Computed values

Crystal, Symmetry, Case, expt., Theory, Result
tetragonal MgO4SiV, "P4_122, #91", -, -, r²SCAN+U, formation energy -2.86 eV/atom
tetragonal PdSnTi(100) surface, "P-4m2, #115", -, -, PBEsol, surface energy 1.77 J/m2
tetragonal AlAs2B, "I-42d, #122", temperature: 300, -, r2SCAN, lattice thermal conductivity in its best direction at 300 K by the Boltzmann equation in r2SCAN 95.63 W/(m K); mean lattice thermal conductivity with one isotope of each element at 300 K by the Boltzmann equation in r2SCAN 91.45 W/(m K); share of the heat-carrying phonons' scattering that is by four-phonon collisions at 300 K by the Boltzmann equation in r2SCAN 6.6 %; free path beyond which half of the heat is carried at 300 K by the Boltzmann equation in r2SCAN 501.6 nm; lattice thermal conductivity along a at 300 K by the Boltzmann equation in r2SCAN 95.63 W/(m K); lattice thermal conductivity along b at 300 K by the Boltzmann equation in r2SCAN 95.63 W/(m K)
trigonal Cl2N6Zr7, "P-3m1, #164", -, -, r2SCAN, net magnetic moment 0.00 μB/atom
tetragonal H4K2Mg, "I4/mmm, #139", -, -, r²SCAN+rVV10, net magnetic moment 0.00 μB/atom
monoclinic Fe4Ga11Ge, "P2/m, #10", -, -, r2SCAN, formation energy -0.07 eV/atom
HoScHg, Pnma, (013) surface, -, r2SCAN, work function 3.54 eV
monoclinic trineptunium octoxide, "Pm, #6", -, -, r2SCAN, density 8.44 g/cm³; energy above competing phases 58 meV/atom; cohesive energy 6.39 eV/atom
TaPtGa, F-43m, "gap: G0W0, wavelength: 365, period: 100, width: 30, height: 150", -, "Meep, on r²SCAN with the gap of G0W0 from r²SCAN", wire-grid extinction ratio at 365 nm 38.5 dB; wire-grid transmittance at 365 nm 69 %
monoclinic Cs2Hf2KMo2N8Rb, "P2_1, #4", -, -, HSE06, volume 20.4 Å³/atom
Sn3Ta4O13, R3, (0001) surface, -, r2SCAN, surface energy 0.78 J/m2
rhombohedral Al3GaZn3, "R-3, #148", -, -, r2SCAN, shear modulus 28 GPa; Young's modulus 75 GPa
trigonal O2SScY(0001) surface, "P3m1, #156", -, -, r2SCAN, surface energy 1.11 J/m2
rhombohedral AlB6O18ScSr6, "R-3, #148", -, -, r2SCAN, formation energy -3.14 eV/atom
rhombohedral ClErO, "R-3m, #166", temperature: 300, -, r²SCAN+rVV10, lattice thermal conductivity in r2SCAN with dispersion forces at 300 K in the best direction 19.6 W/(m K); mean lattice thermal conductivity with one isotope of each element at 300 K by the Boltzmann equation in r2SCAN 13.82 W/(m K); share of the heat-carrying phonons' scattering that is by four-phonon collisions at 300 K by the Boltzmann equation in r2SCAN 4.0 %; free path beyond which half of the heat is carried at 300 K by the Boltzmann equation in r2SCAN 44.8 nm; lattice thermal conductivity along a at 300 K by the Boltzmann equation in r2SCAN 19.62 W/(m K); lattice thermal conductivity along b at 300 K by the Boltzmann equation in r2SCAN 19.62 W/(m K)
spinel magnesium gallium oxide(100) surface, "Fd-3m, #227", -, -, r2SCAN, surface energy 1.29 J/m2
cubic N8NbZr6, "Fm-3m, #225", -, -, isotropic Eliashberg theory in r²SCAN, superconducting temperature by isotropic Eliashberg theory 12.1 K
YMgNi2, Fm-3m, -, -, r2SCAN, net magnetic moment 0.00 μB/atom
hexagonal Cs6MnO4, "P6_3mc, #186", -, -, r²SCAN+U, net magnetic moment 0.00 μB/atom
triclinic B4O12Sr2TiZr, "P-1, #2", "gap: own, wavelength: 589, thickness: 500", -, "r²SCAN with independent particles and r²SCAN's gap, where absorption reaches 1 per μm", photon energy at which absorption reaches 1 per μm 3.70 eV
tetragonal AlFeGe, "I4mm, #107", -, -, r2SCAN, net magnetic moment 0.00 μB/atom
MgGa2GeN4, Pmn21, temperature: 300, -, r2SCAN, lattice thermal conductivity in its best direction at 300 K by the Boltzmann equation in r2SCAN 98.43 W/(m K); mean lattice thermal conductivity with one isotope of each element at 300 K by the Boltzmann equation in r2SCAN 100.02 W/(m K); share of the heat-carrying phonons' scattering that is by four-phonon collisions at 300 K by the Boltzmann equation in r2SCAN 2.6 %; free path beyond which half of the heat is carried at 300 K by the Boltzmann equation in r2SCAN 462.2 nm; lattice thermal conductivity along a at 300 K by the Boltzmann equation in r2SCAN 92.33 W/(m K); lattice thermal conductivity along b at 300 K by the Boltzmann equation in r2SCAN 88.08 W/(m K)
monoclinic AgBi3O6, "P2_1/c, #14", -, -, r2SCAN, bulk modulus 41 GPa
TaMoN, P4/nmm, -, -, "the Boltzmann equation for a metal (r²SCAN, scaled by Ziman's formula, with PBEsol's spin-orbit correction)", phonon-limited resistivity at 77 K by Ziman's formula 1.73 μΩ cm
orthorhombic Ti3O3F6·H2O, "Cmm2, #35", -, -, "r²SCANh, of the electrons alone, at long wavelengths", birefringence 0.308; refractive index 1.682
CsSn2GeSb3, Pnma, temperature: 300, -, r2SCAN, lattice thermal conductivity along c at 300 K by the Boltzmann equation in r2SCAN 0.20 W/(m K)
rhombohedral B3BiC3LuPtSc(0001) surface, "R3, #146", -, -, r2SCAN, surface energy 1.39 J/m2
orthorhombic Co2FeNi3Pt3, "Imm2, #44", -, -, r2SCAN, net magnetic moment 1.14 μB/atom
LiCuMgGeTe4, I-4, -, -, r2SCAN, formation energy -0.53 eV/atom
orthorhombic CdO2Zn, "Pmn2_1, #31", -, -, a switching path (energies and Berry phases in r²SCAN), ideal switching field 9.5 MV/cm
wurtzite gallium(III) nitride, -, -, "band gap 3.44 eV (2H, direct)", G0W0 from r²SCAN, least direct gap by G0W0 from r2SCAN 3.50 eV; excess of the least direct gap over the band gap by G0W0 from r2SCAN 0.00 eV
orthorhombic tin hypothiodiphosphate, "Cmc2_1, #36", -, -, HSEsol, formation energy -0.34 eV/atom